Computed values

Calculations on orthorhombic Mo2Nb3Ru (space group Cmmm, No. 65) with PBEsol yield a lowest optical phonon at the zone centre (negative if imaginary) of 123.9 cm⁻¹.

With PBEsol, we obtain for Sc3Zn7Ga2 (space group C2/m) a lowest optical phonon at the zone centre (negative if imaginary) of 78.95 cm⁻¹.

Calculations on hexagonal GaPtSr (space group P-6m2, No. 187) with PET-OMAD-S (machine-learned potential) yield a lowest optical phonon at the zone centre (negative if imaginary) of 76.95 cm⁻¹.

With PBEsol, we obtain for orthorhombic Al4MoRu (space group Cmmm, No. 65) a lowest optical phonon at the zone centre (negative if imaginary) of -90.66 cm⁻¹.

Calculations on MgAg2GeSe4 (space group I-4) with PBEsol yield a lowest optical phonon at the zone centre (negative if imaginary) of 19.09 cm⁻¹.

Calculations on orthorhombic Hf2N5NbZr2 (space group Imm2, No. 44) with PET-OMAD-S (machine-learned potential) yield a lowest optical phonon at the zone centre (negative if imaginary) of 64.56 cm⁻¹.

Calculations on Sc2MnFeCGe2 (space group Cm) with PET-OMat-S (machine-learned potential) yield a lowest optical phonon at the zone centre (negative if imaginary) of 120.1 cm⁻¹.

With PBEsol, we obtain for trigonal AsGaIn2P2 (space group P-3m1, No. 164) a lowest optical phonon at the zone centre (negative if imaginary) of 67.65 cm⁻¹.

With EAM (force field), we obtain for tetragonal Ag2Pt3 (space group I4/mmm, No. 139) a lowest optical phonon at the zone centre (negative if imaginary) of 59.59 cm⁻¹.

With PET-OMat-S (machine-learned potential), we obtain for monoclinic Se4Ta2Ti (space group C2/m, No. 12) a lowest optical phonon at the zone centre (negative if imaginary) of 89.86 cm⁻¹.

With PET-MAD-S 1.6 (machine-learned potential), we obtain for monoclinic CuPd4Sn (space group C2/m, No. 12) a lowest optical phonon at the zone centre (negative if imaginary) of 79.13 cm⁻¹.

With PBEsol, we obtain for LaRhAgGa2 (space group P4/nmm) a lowest optical phonon at the zone centre (negative if imaginary) of 45.49 cm⁻¹.